Simulation summary

β-Si3N4(0001) with 6.0 OH and 6.0 NH per nm², reaction O-H* + SiMe3(NMe2) → O-SiMe3* + HNMe2 (SiMe3(NMe2) = (dimethylamino)trimethylsilane), 1.50 nm² cell, gas at 10 Pa by transition-state theory on HSE06-D3(BJ)//r2SCAN+rVV10 (remark: r2SCAN+rVV10 missed its lab check on sticking probabilities; a higher saddle may lie on the way; the saddle covers only part of the step; the slab has a lower form) => log10 of the net turnover frequency in s⁻¹ at 150 °C, neglecting competing reactions -0.4, log10 of the net turnover frequency in s⁻¹ at 250 °C, neglecting competing reactions -0.9, log10 of the net turnover frequency in s⁻¹ at 350 °C, neglecting competing reactions -1.2, log10 of the net turnover frequency in s⁻¹ at 450 °C, neglecting competing reactions -1.4
methylated amorphous SiO2 (a model of SiOCH), with 2.8 Si-CH3 and 1.4 OH per nm², reaction OctSH → C8H17S* + H* (by S-H scission, opening one of the surface's Si-O bonds; OctSH = 1-octanethiol), 2.90 nm² cell, gas at 10 Pa by transition-state theory on ωB97M-V//r2SCAN+rVV10 (remark: r2SCAN+rVV10 missed its lab check on sticking probabilities; one patch of a glass that a learned potential made; the product can fall back, so it assumes a further step that takes 1 s; the slab may have a lower form) => log10 of the net turnover frequency in s⁻¹ at 150 °C, neglecting competing reactions -10.7, log10 of the net turnover frequency in s⁻¹ at 250 °C, neglecting competing reactions -10.8, log10 of the net turnover frequency in s⁻¹ at 350 °C, neglecting competing reactions -11.5, log10 of the net turnover frequency in s⁻¹ at 450 °C, neglecting competing reactions -12.0
clean ruthenium (0001) surface, reaction Hf(NMe2)4 → Hf(NMe2)3* + NMe2* (Hf(NMe2)4 = tetrakis(dimethylamido)hafnium) at a full inhibitor layer of CF3COOH (bound by CF3COOH → C2O2F3* + ½ H2; 6.3 per nm²), lateral cell area 1.57 nm², under 10 Pa of gas by transition-state theory on r2SCAN+rVV10 (remark: not checked against measurements; from a constrained structure, not a true saddle; the adsorbed precursor is ionized, so this holds only at about one per cell; the final products' energy is unknown; the inhibitors move aside, over an unknown barrier; with estimated vibrations) => log10 of the net turnover frequency in s⁻¹ at 150 °C, neglecting competing reactions -64.6, log10 of the net turnover frequency in s⁻¹ at 250 °C, neglecting competing reactions -53.5, log10 of the net turnover frequency in s⁻¹ at 350 °C, neglecting competing reactions -46.0
amorphous HfO2 with 6.7 OH per nm², reaction O-H* + HfI4 → O-HfI3* + HI at a full inhibitor layer of aniline (bound by aniline + OH* → C6H6N* + H2O; 4.2 per nm²), less one molecule per cell,, 1.19 nm² cell, gas at 10 Pa by transition-state theory on rev-vdW-DF2//r2SCAN+rVV10 (remark: not checked against measurements; one patch of a glass that a learned potential made; with estimated vibrations) => log10 of the net turnover frequency in s⁻¹ at 150 °C, neglecting competing reactions -8.4, log10 of the net turnover frequency in s⁻¹ at 250 °C, neglecting competing reactions -7.2, log10 of the net turnover frequency in s⁻¹ at 350 °C, neglecting competing reactions -6.3
clean tungsten (110) surface, reaction [C4H11O3P]* + Mo(CO)6 → [C4H11O3P]Mo(CO)5* + CO at a full inhibitor layer of butylphosphonic acid (bound by BuPO3H2 → PC4H10O3* + ½ H2; 5.4 per nm²), lateral cell area 1.48 nm², under 10 Pa of gas by transition-state theory on optB88-vdW//r2SCAN+rVV10 (remark: not checked against measurements; from a constrained structure, not a true saddle; the final products' energy is unknown; with estimated vibrations) => log10 of the net turnover frequency in s⁻¹ at 150 °C, neglecting competing reactions -59.8, log10 of the net turnover frequency in s⁻¹ at 250 °C, neglecting competing reactions -48.9, log10 of the net turnover frequency in s⁻¹ at 350 °C, neglecting competing reactions -41.4
amorphous Al2O3 with 7.2 OH per nm², reaction O-H* + Ru(tmm)(CO)3 → O-Ru(CO)3(tmm·H)* (Ru(tmm)(CO)3 = tricarbonyl(trimethylenemethane)ruthenium) at a full inhibitor layer of aniline (bound by aniline + OH* → C6H6N* + H2O; 4.5 per nm²), less one molecule per cell,, 1.11 nm² cell, gas at 10 Pa by transition-state theory on HSE06-D3(BJ)//r2SCAN+rVV10 (remark: not checked against measurements; a surface atom is drawn up, over an unknown barrier; from a constrained structure, not a true saddle; one patch of a glass that a learned potential made; the final products' energy is unknown; the slab has a lower form; with estimated vibrations) => log10 of the net turnover frequency in s⁻¹ at 150 °C, neglecting competing reactions -42.2, log10 of the net turnover frequency in s⁻¹ at 250 °C, neglecting competing reactions -34.5, log10 of the net turnover frequency in s⁻¹ at 350 °C, neglecting competing reactions -29.2